DFT results

- S4 Se1 Zn5 (R3m), (11-20) facet, d_slab = 5.8 Å: GGA-PBE VBM depth below vacuum 5.96 eV
- Sb2Te3 (diantimony tritelluride) (R-3m), two-dimensional crystal, 2L: PW91 VBM depth below vacuum 3.88 eV
- S1 Sb1 Sc1 Te2, two-dimensional crystal: HSE (remark: doubtful) VBM depth below vacuum 4.25 eV
- Cd5 Hg1 Se3 Te3 (Cm), (010) facet, d_slab = 13.4 Å: r²SCAN VBM depth below vacuum 5.57 eV
- GaP (gallium monophosphide), film with its surfaces parallel to the (110) planes, thickness t ≈ 10 Å: r2SCAN+D3(BJ) VBM depth below vacuum 5.60 eV
- 2H delafossite copper(I) gallium oxide, (11-20) facet, d_slab = 7.4 Å: HSEsol VBM depth below vacuum 5.72 eV
- Al5 In1 N6 (C2/m), (010) facet, d_slab = 13.3 Å: LDA VBM depth below vacuum 4.65 eV
- Mo1 Te4 W1, two-dimensional crystal: HSE VBM depth below vacuum 5.10 eV